Computed values

Q: What does r2SCAN give for a neutral Nb vacancy in NbPd4 [I4/m] (40-atom cell)?
A: The DOS within ~0.4 eV of EF is 0.724 states/eV per atom.

Task: estimate the r2SCAN result for a neutral boron interstitial in Sc2HfIr2 [P-3m1] (simulation box of 45 atoms).
Answer: DOS within ~0.4 eV of EF 0.563 states/eV per atom

Q: What does HSE06 give for Fe substituting for Pt in CaPtIn5 [P4/mmm] (1 in 4)?
A: The DOS within ~0.4 eV of EF is 0.322 states/eV per atom, the electron spin polarization in an energy window around EF is -4.03 %, the total spin moment ms of the cell is 2.517 μB and the highest spin moment of any atom is 3.000 μB.

Task: estimate the r2SCAN+D3(BJ)-ATM+SOC result for a mercury-on-gallium substitution in CaZn3Ga [I4mm] (1 out of 5).
Answer: DOS within ~0.4 eV of EF 0.392 states/eV per atom

Task: estimate the r2SCAN result for RuPt [P4/mmm].
Answer: DOS within ~0.4 eV of EF 1.302 states/eV per atom

Q: What does r2SCAN+D3(BJ)-ATM give for AuSn2 [C2/c]?
A: The DOS within ~0.4 eV of EF is 0.397 states/eV per atom.

Task: estimate the LDA result for a neutral Si vacancy (site 4 of 4) in Co3NiSi8 [C2/m] (36-atom cell).
Answer: DOS within ~0.4 eV of EF 0.305 states/eV per atom

Task: estimate the r2SCAN result for a gallium-on-aluminum substitution (site 1 of 2) in Mg2Al3B10 [P6/mmm] (dopant: Ga, 16.7%).
Answer: DOS within ~0.4 eV of EF 0.106 states/eV per atom

Task: estimate the vdW-DF-cx result for a neutral copper-on-chromium antisite defect in CuZnCr4S8 [I-4m2] (simulation box of 28 atoms).
Answer: DOS within ~0.4 eV of EF 0.419 states/eV per atom, electron spin polarization in an energy window around EF 65.50 %, total spin moment ms of the cell 17.05 μB and highest spin moment of any atom 2.751 μB

Task: estimate the r2SCAN result for a neutral Co-on-Ti antisite (site 1 of 3) in Ti5Co6Ni [C2/m] (24-atom cell).
Answer: DOS within ~0.4 eV of EF 0.653 states/eV per atom, electron spin polarization in an energy window around EF -1.53 %, total spin moment ms of the cell 10.6 μB and highest spin moment of any atom 2.070 μB

Q: What does r2SCAN give for Mg2Au [Pnma]?
A: The DOS within ~0.4 eV of EF is 0.315 states/eV per atom.

Q: What does optPBE-vdW give for Mo substituting for Ti in Ti2InAl [P4/mmm] (1 in 16)?
A: The DOS within ~0.4 eV of EF is 0.803 states/eV per atom.

Task: estimate the LDA result for Mg substituting for Ca in CaNiCu4 [P-6m2] (16.7% Mg).
Answer: DOS within ~0.4 eV of EF 0.373 states/eV per atom

Task: estimate the LDA result for Y3Au2Al [P4/mmm].
Answer: DOS within ~0.4 eV of EF 0.659 states/eV per atom

Q: What does r2SCAN+SOC give for NbWS3Te [Pm]?
A: The DOS within ~0.4 eV of EF is 0.413 states/eV per atom.

Q: What does r2SCAN+SOC give for InGeGaTe3 [P3m1]?
A: The DOS within ~0.4 eV of EF is 0.367 states/eV per atom.

Task: estimate the r2SCAN+SOC result for CoPdGe2Si2 [R3m].
Answer: DOS within ~0.4 eV of EF 0.241 states/eV per atom

Q: What does HSE06 give for a platinum-on-copper substitution in Pd5CuIn2 [Pbam] (1 out of 4)?
A: The DOS within ~0.4 eV of EF is 0.287 states/eV per atom.

Q: What does LDA give for ScNi5Ga7 [C2] (remark: doubtful: the average over energy may be far from the value at the Fermi level itself, and can even change the other way)?
A: The DOS within ~0.4 eV of EF is 0.522 states/eV per atom.

Task: estimate the PBEsol result for a neutral Ge vacancy (next to 2 Ge and 7 Sc) in Sc3Ge4 [Cmcm] (42-atom cell).
Answer: DOS within ~0.4 eV of EF 0.433 states/eV per atom

Task: estimate the r2SCAN result for a titanium-on-manganese substitution in CrB-type MnB (1 out of 12).
Answer: DOS within ~0.4 eV of EF 0.374 states/eV per atom, electron spin polarization in an energy window around EF 14.05 %, total spin moment ms of the cell 22.23 μB and highest spin moment of any atom 2.268 μB

Task: estimate the PBEsol result for Mg2La [P6_3/mmc].
Answer: DOS within ~0.4 eV of EF 1.079 states/eV per atom

Task: estimate the HSEsol result for a neutral missing zinc atom in Y4Au3Zn [P4/mmm] (simulation box of 32 atoms).
Answer: DOS within ~0.4 eV of EF 0.508 states/eV per atom

Task: estimate the LDA result for LaNiPt3Ga6 [P-6m2].
Answer: DOS within ~0.4 eV of EF 0.367 states/eV per atom